Computed values

| Crystal | Space group | Functional | Remark | Result |
|---|---|---|---|---|
| GdNi4Si | Cmmm | GGA-PBEsol | - | longitudinal speed of sound in a polycrystal 5.554 km/s; transverse speed of sound in a polycrystal 2.952 km/s; elastic Debye temperature 415.2 K |
| Sc6GeTe3S2 | C2 | GGA-PBEsol | - | longitudinal speed of sound in a polycrystal 5.203 km/s; transverse speed of sound in a polycrystal 2.958 km/s; elastic Debye temperature 353.6 K |
| MnPt5 | Cmmm | GGA-PBEsol | - | longitudinal speed of sound in a polycrystal 4.421 km/s; transverse speed of sound in a polycrystal 2.173 km/s; elastic Debye temperature 296.6 K |
| AgCs2CuNa4O4 | Cmmm | GGA-PBEsol | doubtful: it relaxed to a cell whose proportions differ from the given one's by over 8% | longitudinal speed of sound in a polycrystal 3.382 km/s; transverse speed of sound in a polycrystal 1.418 km/s; elastic Debye temperature 181.5 K; hole mass (harmonic mean over directions) 2.893 m_e |
| BaSrAgBi | F-43m | PET-OMat-S (machine-learned potential) | - | longitudinal speed of sound in a polycrystal 2.814 km/s; transverse speed of sound in a polycrystal 1.598 km/s; elastic Debye temperature 160.4 K |
| Ni4PtZr | F-43m | SevenNet-l3i5 (machine-learned potential) | - | longitudinal speed of sound in a polycrystal 5.258 km/s; transverse speed of sound in a polycrystal 2.576 km/s; elastic Debye temperature 365.9 K |
| KNbO3 | Pm-3m | DFT-LDA | - | longitudinal speed of sound in a polycrystal 8.909 km/s; transverse speed of sound in a polycrystal 5.186 km/s; elastic Debye temperature 739.6 K |
| Mn16SiGe | C2/m | GGA-PBEsol | - | longitudinal speed of sound in a polycrystal 7.053 km/s; transverse speed of sound in a polycrystal 3.545 km/s; elastic Debye temperature 538.8 K |
| Mg6GeO8 | Fm-3m | MACE-MPA-0 (machine-learned potential) | - | longitudinal speed of sound in a polycrystal 8.285 km/s; transverse speed of sound in a polycrystal 5.020 km/s; elastic Debye temperature 761.7 K |
| SnGeCSi5 | P222 | GGA-PBEsol | - | longitudinal speed of sound in a polycrystal 6.412 km/s; transverse speed of sound in a polycrystal 3.512 km/s; elastic Debye temperature 438.4 K |
| Cu2LaS2Te2Y | Pc | GGA-PBEsol | - | longitudinal speed of sound in a polycrystal 4.279 km/s; transverse speed of sound in a polycrystal 2.346 km/s; elastic Debye temperature 279.2 K |
| rock-salt neptunium monosulfide | - | SevenNet-l3i5 (machine-learned potential) | - | longitudinal speed of sound in a polycrystal 3.561 km/s; transverse speed of sound in a polycrystal 1.796 km/s; elastic Debye temperature 217.0 K |
| Al2AsGaIn3P5 | Cm | PET-OMAD-S (machine-learned potential) | - | longitudinal speed of sound in a polycrystal 5.247 km/s; transverse speed of sound in a polycrystal 2.840 km/s; elastic Debye temperature 331.1 K |
| MoNb3Ta2W6 | Immm | GGA-PBEsol | - | longitudinal speed of sound in a polycrystal 5.083 km/s; transverse speed of sound in a polycrystal 2.584 km/s; elastic Debye temperature 340.1 K |
| IrCoGe2 | P4/mmm | GGA-PBEsol | - | longitudinal speed of sound in a polycrystal 4.504 km/s; transverse speed of sound in a polycrystal 1.823 km/s; elastic Debye temperature 260.2 K |
| Ca2Sr6NiPd | Amm2 | GGA-PBEsol | - | longitudinal speed of sound in a polycrystal 3.285 km/s; transverse speed of sound in a polycrystal 1.960 km/s; elastic Debye temperature 188.2 K |